First-principles data

| Crystal | Case | Method | Remark | a_iso(¹¹⁵In) [MHz] | Weakest principal hyperfine coupling to the indium-115 nucleus [MHz] | Middle eigenvalue of the In-115 hyperfine matrix (ordered by magnitude) [MHz] | Principal hyperfine parameter Aii of ¹¹⁵In (largest in magnitude) [MHz] |
|---|---|---|---|---|---|---|---|
| InGaZnO4 quenched into the amorphous state at 3 K ps⁻¹ | In atom (neighbours O at 2.08, 2.10, 2.11, 2.13 and 2.32 Å; nearest metal Ga at 3.14 Å; 3.81 Å from the defect) at an O vacancy (charge +1; the missing O was bonded to 1 In, 1 Ga and 2 Zn; nearest metals Ga at 1.6 Å, In at 2.1 Å, Zn at 2.5 Å, Zn at 2.5 Å and Zn at 3.7 Å) | HSE06 on r2SCAN geometries | not checked against measurements; a learned potential made the glass; this method's Ga and In couplings were 30 to 70% too small in two measured radicals; the isotropic part lacks core polarization; this form is never the stable one in HSE06 | 117 | 115 | 115 | 120 |